## the reaction IrCl(CO)3(g) + 1/2 Zn(C2H5)2(g) → Ir(s) + 1/2 ZnCl2(g) + 1/2 C2H4(g) + 1/2 C2H6(g) + 3 CO(g)
r2SCAN+rVV10//rev-vdW-DF2 results
remark: this method missed its lab check, putting depositions too far uphill
electronic reaction energy: 1.26 eV
reaction free energy with each gas at 1 bar (200 °C): -0.82 eV
reaction free energy with each gas at 1 bar (300 °C): -1.21 eV
reaction free energy with each gas at 1 bar (400 °C): -1.60 eV

## Al5Mo in R-3c
TASK results
remark: not checked against measurements
product ρλ of resistivity and mean free path (constant mean free path, along a): 22.6 ×10⁻¹⁶ Ω m²
product ρλ of resistivity and mean free path (constant mean free path, along c): 19.4 ×10⁻¹⁶ Ω m²
product ρλ of resistivity and mean free path (constant mean free path, averaged over directions): 21.4 ×10⁻¹⁶ Ω m²

## second intermediate in the aqueous cleavage of the Y-O bond of Y(OH)2(H2O)-OSi(OH)3 (a cluster model of a silicate of Y) by H3PO4, 3 further explicit waters, etchant at 1 mol/L, a path on which the metal first binds the new group; at this point: with the bond whole and a new group other than water on the metal
B3LYP-D4/C-PCM results
Y-O distance (bond to the leaving group): 2.435 Å

## the reaction RuO2* → RuO* + O* on Ru(0001) precovered with 3.9 C per nm², 1.02 nm² cell
harmonic transition-state theory on RPBE//rev-vdW-DF2 results
remark: the search may have missed a lower arrangement of the layer
log10 of the forward rate constant in s⁻¹ (200 °C): 9.5
log10 of the forward rate constant in s⁻¹ (300 °C): 10.1
log10 of the forward rate constant in s⁻¹ (400 °C): 10.6

## a-Al₂O₃ with an OH site density of 7.2 sites/nm², MoCl5 adsorbed on a full inhibitor layer of dichlorodimethylsilane (bound by SiMe2Cl2 + H* → SiC2H6Cl* + HCl; 3.6 per nm²), lateral cell area: 1.11 nm²
rev-vdW-DF2//r2SCAN+rVV10 results
remark: not checked against measurements; one patch of a glass that a learned potential made; the slab has a lower form
molecular adsorption energy (negative if bound): -0.47 eV

## CH₃C adlayer on Al-terminated Al₃Ta(110), simulation cell of 1.4 nm² in the surface plane
rev-vdW-DF2 results
remark: not checked against measurements; the surface itself rearranges; lies above a mixture of thinner and denser layers in rev-vdW-DF2
mean formation energy per adsorbate (8.6 per nm², against CH4(g) and H2(g)): 2.56 eV

## clean C54-TiSi₂(001), surface Ti atom (bonded to 8 Si, and to Cl and Ta of the adsorbate; level with the adsorbate-free surface's top heavy atom; one of 2 alike) beside intact adsorbed TaCl5, 0.64 nm⁻² coverage
r2SCAN ΔSCF on r2SCAN+rVV10 geometries results
remark: its lab check passed, but had no case like this; the thin slab distorts; the surface is metastable, as it has a lower form; at best metastable, as a reacted form is lower
core-level Ti 2p3/2 binding-energy shift (relative to the substrate's own line): 0.62 eV
initial-state part of the Ti 2p3/2 shift (relative to the substrate's own line): 0.88 eV
final-state (screening) part of the Ti 2p3/2 shift (relative to the substrate's own line): -0.26 eV

## bare Ru(0001) versus amorphous TiO2 with 4.1 OH per nm², initial uptake of tricarbonyl(trimethylenemethane)ruthenium after the inhibitor 3-hexyne (100 Pa; a layer with a one-molecule gap in each cell wherever it stays), precursor at 10 Pa
transition-state theory on r2SCAN+rVV10 (no better than guessing on published processes) results
remark: this method missed its lab check on sticking probabilities; first steps on ideal surfaces, not a film's selectivity; one patch of a glass that a learned potential made; the limits are for a further step that takes 1 s or no time; this approach missed its lab check on selectivity; uptake on Ru(0001) is rough; uptake on TiO2 is rough
lower limit of log10 of the uptake rate on Ru(0001) over that on TiO2 (350 °C): -2.2
upper limit of log10 of the uptake rate on Ru(0001) over that on TiO2 (350 °C): -0.3

## substitutional B at a site 4.6 Å below the Pt(111) surface, boron relaxes away from the ideal site
r2SCAN+rVV10 on rescaled rev-vdW-DF2 geometries results
remark: the same calculation in rev-vdW-DF2 missed its lab check on pure metals
substitution energy (B taken from gaseous BH3 minus 3/2 H2, Pt returned to solid Pt): -1.06 eV

## amorphous InGaZnO4 of low density (5.24 g/cm³), O atom (neighbours Ga at 1.84 Å (which has 4 O), Zn at 1.88 Å (3 O), In at 2.15 Å (5 O); 2.98 Å from the defect) at an O vacancy (charge +2; the missing O was bonded to 1 In, 1 Ga and 1 Zn; nearest metals In at 2.2 Å, Zn at 2.2 Å, Ga at 2.8 Å, Zn at 3.1 Å and In at 3.5 Å)
r2SCAN ΔSCF results
remark: not checked against measurements; a learned potential made the glass; includes a lasting rearrangement of the glass; without the cell's charged background, about 0.2 eV higher per unit of positive charge
core-level O 1s binding-energy shift (relative to its element's mean in the defect-free film): 0.46 eV

## RhAl in #221, nitrogen trapped by the aluminum vacancy, 4 Al and 1 Rh around N, one Rh hop giving V_Rh + Rh_Al, vacancy E_f included, N uptake from NH₃ with H₂ evolution, removed Al relative to its elemental phase
r²SCAN results
remark: not checked against measurements
solution energy (without zero-point energy): 5.86 eV
solution energy (with zero-point energy): 5.44 eV

## 4H-SiC in #186, phosphorus on the silicon site (P_{Si}), 4H polytype, charge +1, on the Si site with 4 C at 1.88 to 1.89 Å, atom: C with 1 P at 1.82 Å and 3 Si at 1.92 to 1.93 Å, 1.8 Å from the defect
r²SCAN results
Bader charge of C (ground state): -2.47 e
change in the Bader charge of C (from the perfect crystal): 0.26 e

## rutile SnO₂ in #136, vacant oxygen site next to gallium on the tin site (Va_{O}–Ga_{Sn}), charge +1, atom: Sn with 5 O at 1.97 to 2.04 Å, 2.3 Å from the defect
r²SCAN results
Bader charge of Sn (ground state): 2.49 e
change in the Bader charge of Sn (from the perfect crystal): -0.09 e

## Ru2Al3 in I4/mmm, Cl on Al's site, the 4e Al site
RPBE results
remark: not checked against measurements
formation energy relative to that of Cl's most stable site (extreme Ru-rich limit, where a native defect costs no energy): 0.00 eV
formation energy relative to that of Cl's most stable site (extreme Al-rich limit, where a native defect costs no energy): 0.52 eV
formation energy relative to that of Cl's most stable site (chemical potentials midway between their two extremes): 0.00 eV

## RuAl in Pm-3m, free-standing 1.12 nm thick (111) film, 13 atomic layers, both faces Al-terminated
PBEsol on rescaled r2SCAN geometries results
remark: this method missed its lab check on elements' work functions
work function: 4.58 eV

## aqueous conversion of [Co(C2H7NO)(OH)(H2O)3]⁺ (octahedral, quartet, ligand bound by 1 alcohol OH and 1 amine N, protonated at coordinated alcohol O) to [Co(C2H7NO)(OH)(H2O)2]⁺ (trigonal bipyramidal, quartet, ligand bound by 1 alcohol OH and 1 amine N, protonated at coordinated alcohol O), balanced by liquid water; ligand, in any protonation state: ethanolamine
LC-ωPBE-D3(BJ)/SMD//B3LYP-D4 with no outer waters results
remark: not checked against measurements
standard Gibbs energy change at 25 °C: -6.3 kJ/mol

## (101) face of alpha-cristobalite SiO₂ carrying 4.9 hydroxyls per square nanometre as single silanols, Hf atom (in C10H18HfNO; bonded to O, N and 5 C, and to O of the surface) of the adsorbed product of the step O-Hf(C5H5)(NMe2)2* + iPrOH → O-Hf(C5H5)(NMe2)(OiPr)* + HNMe2 (earlier: HfCp(NMe2)3 binds at O-H and loses NMe2 as HNMe2), 0.61 nm⁻² coverage
r2SCAN+rVV10 results
remark: the product may have lower forms
bond length Hf-O: 1.95 Å
bond length Hf-N: 2.03 Å
shortest bond length Hf-C: 2.49 Å
longest bond length Hf-C: 2.55 Å
bond length Hf-O (to the surface): 1.96 Å
height above the adsorbate-free surface's top heavy atom: 1.6 Å

## an intermediate of the gas-phase ligand exchange Cu(hfac)(vtms) + AlH3 → CuH(vtms) + AlH2(hfac), singlet, with both the old and the new bonds; hfac: hexafluoroacetylacetonate, vtms: vinyltrimethylsilane, SiC5H12
ωB97M-V//ωB97X-D3(BJ) results
remark: not checked against measurements
enthalpy at 298 K relative to the separated reactants: -142.0 kJ/mol

## otherwise clean GaN(10-10), reaction Al(CH3)2* → AlCH3* + CH3* (decomposition of an adsorbed fragment; the group's CH3 moves to a surface Ga atom that is three or more bonds from its site, and its Al atom bonds to a surface N atom that is two bonds from its site) at two bonded surface atoms (Ga-H and N-Al(CH3)2), 1.32 nm² cell
ωB97M-V//r2SCAN+rVV10 results
remark: not checked against measurements
reaction energy: -0.59 eV

## a-InGaZnO (In:Ga:Zn = 4:1:1), O atom (bonded to 3 In and 1 Ga at 2.06 to 2.38 Å), defect-free, melt-quenched sample 1
r2SCAN with semicore states results
remark: such values missed their lab check; a learned potential made the glass
quadrupole coupling C_Q of ¹⁷O: 1.90 MHz

## polar orthorhombic (Pca21) Hf0.5Zr0.5O2 with La on 3.12% of the cation sites, Y on 3.12% of the cation sites and compensating vacancies on 1.56% of the O sites, stress-free, one quasi-random Hf15Zr15LaYO63 cell, uniform polarization reversal with the polar and spacer layers swapping roles
PBEsol results
remark: not checked against measurements
energy of the reversed state relative to the start, with the dopants left in place: 16.5 meV per formula unit
spontaneous polarization (half the charge switched along c): 48.3 μC/cm²

## a-InGaZnO (In:Ga:Zn = 1:1:4), Zn atom (bonded to 4 O; 3.89 Å from the defect) at an O vacancy holding one H (charge -1; as H on metal; the missing O was bonded to 4 Zn; nearest metals Zn at 1.1 Å, Zn at 1.6 Å, Zn at 2.2 Å, Zn at 3.2 Å and Zn at 3.3 Å)
r²SCAN results
remark: such values missed their lab check; a learned potential made the glass; metals trap two of the electrons, and in HSE06 such forms are almost never as stable as charge +1; includes a lasting rearrangement of the glass
quadrupole coupling C_Q of ⁶⁷Zn: 34.5 MHz
field-gradient asymmetry η: 0.46

## wurtzite AlN with silicon substituted on 6.25% of cation sites and a compensating cation-vacancy concentration of 2.08% of cation sites, (0001) film, equibiaxial strain 0%, one SQS realization, cell contents Al₄₄Si₃N₄₈
LDA results
remark: not checked against measurements
static permittivity perpendicular to c (at fixed strain): 8.25
static permittivity along c (at fixed strain): 9.75

## zinc-blende GaP, tantalum on the gallium site (Ta_{Ga})
DD-RSH-CAM results
emission width at 300 K (electron capture at charge +1): 0.21 eV